DFT (PBEsol) gives MgMn3AuSn (space group R3m) (remark: not the ground state; doubtful: the cell and its end members may not have kept one structure) an enthalpy of mixing ΔH_mix from the F-43m end members MgMn₄Sn and MgAu₄Sn of 111.6 meV atom⁻¹.